Computed values

Mo(CH3C(CH2)(CH3)N)((CH3)3CN) adsorbed on Si-terminated hexagonal MoSi2(10-11)
functional: RPBE//rev-vdW-DF2
remark: the same calculation in rev-vdW-DF2 missed its lab check
formation energy (reference phases: Mo(s), CH4(g), NH3(g), H2(g)): 8.24 eV

gaseous Y(EtCp)2, name: bis(ethylcyclopentadienyl)yttrium
functional: binary-encounter-Bethe (BEB) theory on Hartree-Fock orbitals with an ωB97M-V threshold
remark: not checked against measurements; Hartree-Fock's electronic state may differ from DFT's
Maxwellian electron-impact ionization rate coefficient at T_e = 2 eV: 6.7e-15 m³/s
Maxwellian electron-impact ionization rate coefficient at T_e = 3 eV: 2.3e-14 m³/s
Maxwellian electron-impact ionization rate coefficient at T_e = 5 eV: 8.2e-14 m³/s
Maxwellian electron-impact ionization rate coefficient at T_e = 10 eV: 3.1e-13 m³/s

wurtzite AlN co-doped with Zn (8.33% of cation sites) and Si (8.33% of cation sites), unstressed, one Al40Zn4Si4N48 SQS, +P to −P along the lowest unconstrained path located, 48 f.u. switched
functional: HSE06 on r²SCAN+rVV10 geometries
calculated bandgap energy (at the transition state): 4.37 eV

intermediate in the aqueous cleavage of the Si-O bond of Si(OH)-O at a bridgehead of the cage Si(OSiH2O)3SiH (a cluster model of SiO2) by HF2⁻, 3 further explicit waters, etchant at 1 mol/L, associative path; at this point: adduct
functional: ωB97M-V/SMD//B3LYP-D4
Wiberg bond order (WBO) of the silicon–oxygen bond to the leaving group: 0.49
IAO charge on the central Si atom: 1.90 e
IAO partial charge of the leaving oxygen atom: -1.01 e
Si-F WBO (newly formed bond): 0.49

pristine W(110), C atom (in C10H9ClHf; bonded to H, 2 C and Hf; one of 7 alike) of reacted HfCp2Cl2 (split into C10H9ClHf (on W), H (on W) and Cl (on W)), at a coverage of 0.88/nm²
functional: r²SCAN ΔSCF on r²SCAN+rVV10 geometries
remark: not checked against measurements; other products may be lower; a charge-transfer final state, so the main line may lie higher
core-level C 1s binding-energy shift (relative to C bonded to H, 2 C and Hf in gaseous HfCp2Cl2, after adding the adsorbate-free surface's work function): -0.59 eV
final-state (screening) part of the C 1s shift (relative to C bonded to H, 2 C and Hf in gaseous HfCp2Cl2, after adding the adsorbate-free surface's work function): -1.94 eV

CrO⁺ formation from gas-phase CrOBr (e⁻ + CrOBr → CrO⁺ + Br + 2e⁻)
functional: PBE0-D3(BJ)//ωB97X-D3(BJ)
remark: not checked against measurements
thermochemical threshold E_th(0 K): 11.88 eV

tetragonal vanadium trialuminide in I4/mmm, tetragonal D0_22, V excess of 0.2 at.%
functional: RPBE + transition-state theory with r²SCAN vibrations
remark: the same calculation in r2SCAN missed its lab check on diffusion in compounds; a lower path may exist
E_a of the formula-unit net-transport diffusivity (not tracer) at 300 °C, ∥ c: 2.36 eV
lg(D_∥c/(cm²/s)) for net, non-tracer transport of complete formula units, T = 100 °C: -34.5
lg(D_∥c/(cm²/s)) for net, non-tracer transport of complete formula units, T = 300 °C: -23.3
lg(D_∥c/(cm²/s)) for net, non-tracer transport of complete formula units, T = 400 °C: -20.3

tetragonal Ru2Al3 in I4/mmm, Ru vacancy
functional: r²SCAN + transition-state theory with r²SCAN vibrations
remark: this method missed its lab check on diffusion in compounds; uses lower magnetic states in which it wasn't relaxed
base-10 logarithm of the point-defect diffusivity (cm²/s) at 300 °C for migration within the basal plane: -25.4

amorphous oxide of In and Ga in the atomic ratio 1:1, O atom (bonded to 2 Ga; 3.32 Å from the defect) at an O vacancy holding one H (charge -1; as H on metal; the missing O was bonded to 3 In; nearest metals In at 1.6 Å, In at 2.1 Å, Ga at 3.1 Å, In at 3.5 Å and In at 3.6 Å)
functional: DFT (r2SCAN)
remark: such values missed their lab check; a learned potential made the glass; it may ionize in a larger cell; metals trap two of the electrons, and in HSE06 such forms are almost never as stable as charge +1
nuclear quadrupole coupling constant C_Q of ¹⁷O: 5.27 MHz
quadrupolar asymmetry: 0.79

otherwise hydrogen-terminated Si(110) surface, band of the Ge-Si stretch of SiH3 bonded to Ge (mixed with the motion of the slab's own bonds; one mode per cell) at the reacting site before the step SiH3* → SiH* + H2(g) (at two bonded surface atoms (Ge-SiH3 and Ge-H)), computational cell 1.3 nm² in area
functional: rev-vdW-DF2
remark: not checked against measurements
absolute IR intensity A per cell (E-field perpendicular to the surface): 0.0 km/mol

In0.5Ga0.5As/InP(001) with the In0.5Ga0.5As coherently strained to the substrate, Ga atom (bonded to 4 As at 2.49 Å; 8.1 Å into the In0.5Ga0.5As from the interface) in a stack
functional: hybrid DFT (HSE06)
remark: one small model of the interface; the alloy is an ordered stand-in
Ga IAO charge (ground state): 0.11 e

hexagonal ScAuAl in P-62c, r2SCAN-optimized geometry
functional: LAK + Boltzmann transport with a constant mean free path
remark: not checked against measurements
relative resistivity change in a transverse magnetic field (orbital effect, averaged over three axes, B times mean free path of 100 T nm): 3.4 %
relative resistivity change in a transverse magnetic field (orbital effect, averaged over three axes, B times mean free path of 1000 T nm): 41 %
relative resistivity change from orbital motion in a longitudinal magnetic field, averaged over three axes at Bℓ = 100 T nm: 0.99 %
relative resistivity change from orbital motion in a longitudinal magnetic field, averaged over three axes at Bℓ = 1000 T nm: 8.5 %

cubic RuTi in Pm-3m, V_Ti migration, diffusion of a constituent element
functional: DFT (r2SCAN)
remark: not checked against measurements; activation energies built on it missed their lab check
migration barrier in all three dimensions: 2.63 eV

amorphous In-Ga-Zn-O (In:Ga:Zn = 1:1:2), In atom (bonded to 6 O; 3.41 Å from the defect) at interstitial H (charge -1; as a hydroxyl; nearest metals Zn at 2.3 Å, In at 2.5 Å, In at 2.8 Å, Zn at 2.8 Å and Ga at 3.1 Å)
functional: DFT (r2SCAN)
remark: such values missed their lab check, which had only other elements; a learned potential made the glass; it may ionize in a larger cell; metals trap two of the electrons, and in HSE06 such forms are almost never as stable as charge +1; includes a lasting rearrangement of the glass
indium-115 quadrupolar coupling C_Q: 146 MHz
quadrupolar asymmetry: 0.63

the aqueous cleavage of the Si-O bond of SiH-O at a corner of the cage Si4O6, whose other corners bear H (a cluster model of hydrogen silsesquioxane) by OH⁻, 3 further explicit waters, etchant at 1 mol/L, associative path
functional: ωB97M-V/SMD//B3LYP-D4
remark: this method missed its lab check; no saddle was found, so a constrained structure stands in for it
electronic energy change from the separated reactants to the first transition state (forming the Si-O bond): -21.5 kJ/mol

gas-phase reaction InMe2(dmp) + NH3 → InMe(NH2)(dmp) + CH4, dmp: 3-dimethylaminopropyl
functional: transition-state theory on ωB97M(2)//PBE0-D3(BJ)
remark: not checked against measurements; the barrier from the reactants' complex may be much higher
log10(k′/s⁻¹), with k′ the pseudo-first-order rate constant at 100 Pa co-reactant and 200 °C: -9.2
log10(k′/s⁻¹), with k′ the pseudo-first-order rate constant at 100 Pa co-reactant and 300 °C: -7.2
log10(k′/s⁻¹), with k′ the pseudo-first-order rate constant at 100 Pa co-reactant and 400 °C: -5.7